Calculated properties

With LAK on r2SCAN geometries, we obtain for an In atom (bonded to 5 O; 3.22 Å from the defect) at an O vacancy holding two H (charge 0; as two H on metals; the missing O was bonded to 1 Ga and 3 Zn; nearest metals Zn at 1.7 Å, Zn at 1.9 Å, Zn at 2.5 Å, Ga at 3.1 Å and In at 3.4 Å) in amorphous-phase InGaZnO4 (remark: such values missed their lab check, which had only other elements; a learned potential made the glass) a ¹¹⁵In quadrupolar coupling constant C_Q of -186 MHz.
Calculations on an In atom (bonded to 4 O and 1 H; to 5 O without the defect; 1.96 Å from the defect) at an O vacancy holding two H (charge +2; as one H on metal and a hydroxyl; the missing O was bonded to 3 In and 1 Zn; nearest metals In at 2.1 Å, In at 2.1 Å, In at 2.6 Å, Zn at 2.7 Å and In at 3.6 Å) in amorphous In-Ga-Zn oxide (In:Ga:Zn = 5:1:3) with HSE06 on r2SCAN geometries (remark: such values missed their lab check, which had only other elements; a learned potential made the glass; includes a lasting rearrangement of the glass) yield a ¹¹⁵In quadrupolar coupling constant C_Q of -438 MHz.
Calculations on an In atom (neighbours O at 2.03, 2.07, 2.09, 2.16 and 2.25 Å; nearest metal In at 3.15 Å; 2.83 Å from the defect) at interstitial H (charge +1; as a hydroxyl; nearest metals In at 2.6 Å, Ga at 2.8 Å, In at 2.8 Å, Ga at 3.0 Å and Ga at 3.0 Å) in amorphous indium gallium oxide with an atomic In:Ga ratio of 1:1 with LAK on r2SCAN geometries (remark: such values missed their lab check, which had only other elements; a learned potential made the glass) yield a ¹¹⁵In quadrupolar coupling constant C_Q of 338 MHz and a quadrupolar asymmetry parameter η_Q of 0.74.
With LAK on r2SCAN geometries, we obtain for an In atom (bonded to 5 O and 1 H; to 6 O without the defect; 1.83 Å from the defect) at an O vacancy holding one H (charge -1; as H on metal; the missing O was bonded to 1 In, 1 Ga and 2 Zn; nearest metals Zn at 1.9 Å, Ga at 1.9 Å, In at 2.2 Å, Zn at 2.3 Å and Zn at 3.4 Å) in non-crystalline In–Ga–Zn oxide with [In]:[Ga]:[Zn] = 5:1:6 (remark: such values missed their lab check, which had only other elements; a learned potential made the glass; it may ionize in a larger cell; metals trap two of the electrons, and in HSE06 such forms are almost never as stable as charge +1; the sign means little, as η is near 1) a ¹¹⁵In quadrupolar coupling constant C_Q of -138 MHz.
With HSE06 on r2SCAN geometries, we obtain for an In atom (bonded to 6 O at 2.09 to 2.60 Å) in non-crystalline In–Ga–Zn oxide with [In]:[Ga]:[Zn] = 2:1:1 (quenched sample no. 7, free of defects) (remark: such values missed their lab check, which had only other elements; a learned potential made the glass) a ¹¹⁵In quadrupolar coupling constant C_Q of -217 MHz.
With DFT (r2SCAN), we obtain for an In atom (bonded to 5 O; 3.46 Å from the defect) at interstitial H (charge +1; as a hydroxyl; nearest metals Ga at 2.5 Å, In at 2.7 Å, Ga at 2.9 Å, Ga at 3.2 Å and In at 3.2 Å) in amorphous indium gallium oxide with an atomic In:Ga ratio of 3:1 (remark: such values missed their lab check, which had only other elements; a learned potential made the glass) a ¹¹⁵In quadrupolar coupling constant C_Q of 302 MHz and a quadrupolar asymmetry parameter η_Q of 0.69.
With HSE06 on r2SCAN geometries, we obtain for an In atom (bonded to 5 O; 3.79 Å from the defect) at interstitial H (charge +1; as a hydroxyl; nearest metals Zn at 2.4 Å, In at 2.5 Å, Zn at 2.5 Å, In at 2.6 Å and In at 2.6 Å) in non-crystalline In–Ga–Zn oxide with [In]:[Ga]:[Zn] = 4:2:3 (remark: such values missed their lab check, which had only other elements; a learned potential made the glass; the sign means little, as η is near 1) a ¹¹⁵In quadrupolar coupling constant C_Q of -115 MHz.
With LAK on r2SCAN geometries, we obtain for an In atom (bonded to 5 O; 3.94 Å from the defect) at an O vacancy (charge +2; the missing O was bonded to 3 In; nearest metals In at 2.5 Å, In at 2.9 Å, In at 3.2 Å, In at 3.6 Å and In at 3.8 Å) in amorphous-phase In2O3 (remark: such values missed their lab check, which had only other elements; a learned potential made the glass; includes a lasting rearrangement of the glass) a ¹¹⁵In quadrupolar coupling constant C_Q of 283 MHz.